Q: What does PET-OMAD-S (machine-learned potential) give for Cs2ClF (space group P4/mmm) (remark: doubtful: the cell and its end members may not have kept one structure)?
A: The enthalpy of mixing ΔH_mix from the Fm-3m end members CsF and CsCl is 89.78 meV/atom.